Simulation summary

| Crystal | System | Functional | Remark | Result |
|---|---|---|---|---|
| reaction Ru(acac)2(CO)2* → Ru(acac)2(CO)* + CO* on Ru(0001) precovered with 5.7 NH per nm² | 1.59 nm² cell, acac: acetylacetonate | harmonic transition-state theory on rev-vdW-DF2 | this method missed its lab check on clean surfaces' barriers; may be too fast, as any rise to the separated fragments isn't counted | log10 of the forward rate constant in s⁻¹ (200 °C) 11.1; log10 of the forward rate constant in s⁻¹ (300 °C) 11.3; log10 of the forward rate constant in s⁻¹ (400 °C) 11.5 |
| surface reaction CH3CC* → CH2CC* + H* on the Ni-terminated δ-Ni2Si(100) surface (axes b < a < c) | - | harmonic transition-state theory on r2SCAN+rVV10//rev-vdW-DF2 | the same calculation in rev-vdW-DF2 missed its lab check on barriers | log10 of the forward rate constant in s⁻¹ (200 °C) 3.8; log10 of the forward rate constant in s⁻¹ (300 °C) 5.1; log10 of the forward rate constant in s⁻¹ (400 °C) 6.0; log10 of the backward rate constant in s⁻¹ (300 °C, per site at unit coverages) 8.6 |
| C2H4* → CH2CH* + H* on the Al-terminated θ-CuAl2(001) surface | - | harmonic transition-state theory on optB88-vdW//rev-vdW-DF2 | the same calculation in rev-vdW-DF2 missed its lab check on barriers | log10 of the forward rate constant in s⁻¹ (200 °C) -0.5; log10 of the forward rate constant in s⁻¹ (300 °C) 1.9; log10 of the forward rate constant in s⁻¹ (400 °C) 3.6; log10 of the backward rate constant in s⁻¹ (300 °C, per site at unit coverages) 1.1; log10 of the reaction probability per collision from the gas (300 °C) -4.3 |
| H-transfer step from adsorbed CH3 to the Mo(111) surface, CH3* → CH2* + H* | - | harmonic transition-state theory on optB88-vdW//rev-vdW-DF2 | the same calculation in rev-vdW-DF2 missed its lab check on barriers | log10 of the forward rate constant in s⁻¹ (200 °C) 6.0; log10 of the forward rate constant in s⁻¹ (300 °C) 7.2; log10 of the forward rate constant in s⁻¹ (400 °C) 8.0; log10 of the backward rate constant in s⁻¹ (300 °C, per site at unit coverages) 5.4 |
| elementary step SiI2CH2CHCH2* → CH2CHCH2* + SiI2* on CoSi(100) with mixed Co/Si termination | - | harmonic transition-state theory on rev-vdW-DF2 | this method missed its lab check on barriers; a pose with a barely broken bond is lower; close to its periodic image, so may depend on the cell's size | log10 of the forward rate constant in s⁻¹ (200 °C) 5.2; log10 of the forward rate constant in s⁻¹ (300 °C) 6.5; log10 of the forward rate constant in s⁻¹ (400 °C) 7.5 |
| Rh(CH2CHCH)(a) → Rh(a) + CH2CHCH(a) on the (211) face of rhodium | - | harmonic transition-state theory on r2SCAN+rVV10//rev-vdW-DF2 | the same calculation in rev-vdW-DF2 missed its lab check on barriers; the saddle has no imaginary mode on a rigid slab; the slab's lower magnetic state isn't used | log10 of the forward rate constant in s⁻¹ (200 °C) 8.3; log10 of the forward rate constant in s⁻¹ (300 °C) 9.0; log10 of the forward rate constant in s⁻¹ (400 °C) 9.5; log10 of the backward rate constant in s⁻¹ (300 °C, per site at unit coverages) 10.4 |
| the reaction Rh(Cp)* → Rh* + (Cp)* on Si-terminated MnP-type RhSi(011) (axes b < a < c) | - | harmonic transition-state theory on RPBE//rev-vdW-DF2 | DFT didn't follow the whole path | log10 of the forward rate constant in s⁻¹ (200 °C) -9.4; log10 of the forward rate constant in s⁻¹ (300 °C) -5.6; log10 of the forward rate constant in s⁻¹ (400 °C) -3.0; log10 of the backward rate constant in s⁻¹ (300 °C, per site at unit coverages) 8.4 |
| dissociation of adsorbed cyclo[CH2CH2CH2CH2CH2CH2CHCH] into cyclo[CH2CH2CH2CHCH2CH2CHCH]* and H* on Al/Ir-terminated IrAl(110) | - | harmonic transition-state theory on r2SCAN+rVV10//rev-vdW-DF2 | the same calculation in rev-vdW-DF2 missed its lab check on barriers | log10 of the forward rate constant in s⁻¹ (200 °C) 1.2; log10 of the forward rate constant in s⁻¹ (300 °C) 3.2; log10 of the forward rate constant in s⁻¹ (400 °C) 4.6; log10 of the backward rate constant in s⁻¹ (300 °C, per site at unit coverages) 5.3; log10 of the reaction probability per collision from the gas (300 °C) -0.1 |
| the reaction CH3CH2CH2CH3* → CH3CH2CH2CH2* + H* on Al-terminated RuAl(100) | - | harmonic transition-state theory on optB88-vdW//rev-vdW-DF2 | the same calculation in rev-vdW-DF2 missed its lab check on barriers | log10 of the forward rate constant in s⁻¹ (200 °C) -3.0; log10 of the forward rate constant in s⁻¹ (300 °C) -0.4; log10 of the forward rate constant in s⁻¹ (400 °C) 1.4; log10 of the backward rate constant in s⁻¹ (300 °C, per site at unit coverages) -0.5; log10 of the reaction probability per collision from the gas (300 °C) -12.2 |
| isomerization of cyclic C(C)CCHCHCH(ads) to CHCHCHC(C)C(ads) over Ni/Si-terminated NiSi (111) | - | harmonic transition-state theory on rev-vdW-DF2 | this method missed its lab check on barriers; the surface itself rearranges | log10 of the forward rate constant in s⁻¹ (200 °C) -5.3; log10 of the forward rate constant in s⁻¹ (300 °C) -2.0; log10 of the forward rate constant in s⁻¹ (400 °C) 0.3 |
| the reaction Al(CH3CH(CH2)CH3)2(N(CH3)2)* → Al(CH3CH(CH2)CH3)2* + N(CH3)2* on Al-terminated Al3Ta(110) | - | harmonic transition-state theory on RPBE//rev-vdW-DF2 | - | log10 of the forward rate constant in s⁻¹ (200 °C) 7.5; log10 of the forward rate constant in s⁻¹ (300 °C) 8.6; log10 of the forward rate constant in s⁻¹ (400 °C) 9.4; log10 of the backward rate constant in s⁻¹ (300 °C, per site at unit coverages) 6.8; log10 of the reaction probability per collision from the gas (300 °C) -10.1 |
| the reaction Mo((CH3)3CN)2(N(CH3)2)2* → Mo((CH3)3CN)2(N(CH3)2)* + N(CH3)2* on Si-terminated tetragonal MoSi2(112) precovered with 15.7 Si per nm² | 1.65 nm² cell | harmonic transition-state theory on optB88-vdW//rev-vdW-DF2 | the same calculation in rev-vdW-DF2 missed its lab check on clean surfaces' barriers; the surface itself rearranges; the layer rearranges into a lower form than its reference; the search may have missed a lower arrangement of the layer; the layer is metastable; may be too fast, as any rise to the separated fragments isn't counted | log10 of the forward rate constant in s⁻¹ (200 °C) 10.1; log10 of the forward rate constant in s⁻¹ (300 °C) 10.5; log10 of the forward rate constant in s⁻¹ (400 °C) 10.8; log10 of the reaction probability per collision from the gas (300 °C) 0.0 |